DFT results

Task: estimate the r2SCAN+rVV10 result for hexagonal Ni2OCN2 (No. 187).
Answer: volume 9 A^3/atom

Task: estimate the r2SCAN+D4 result for rhombohedral Ge2SbTe2 (No. 160).
Answer: mass per unit volume 6.07 g/cm^3, energy above the lowest-energy combination of other phases 48 meV per atom and N(EF) 0.00 per eV per atom

Q: What does r2SCAN+rVV10 give for Cs2AgBi (Cmcm)?
A: The mass per unit volume is 5.69 g/cm^3, the energy above the lowest-energy combination of other phases is -7 meV per atom and the E_coh is 2.25 eV/atom.

Task: estimate the DFT-HSE06 result for monoclinic LiAl(SO4)2 (lithium aluminum sulfate) (No. 12).
Answer: volume 12 A^3/atom

Q: What does DFT-PBE give for orthorhombic Ce2B3C2 (No. 65)?
A: The ΔEf is -0.5 eV/atom.

Q: What does DFT-PBE give for rhombohedral Ni2O3 (nickel(III) oxide) (No. 167)?
A: The volume is 9 A^3/atom.

Task: estimate the r2SCAN+U result for trigonal ReMnRbCl7 (No. 156).
Answer: ΔEf -1.3 eV/atom

Q: What does r2SCAN+rVV10 give for tetragonal IrTeI (No. 131)?
A: The mass per unit volume is 8.63 g/cm^3, the energy above the lowest-energy combination of other phases is 72 meV per atom, the E_coh is 4.04 eV/atom and the N(EF) is 0.08 per eV per atom.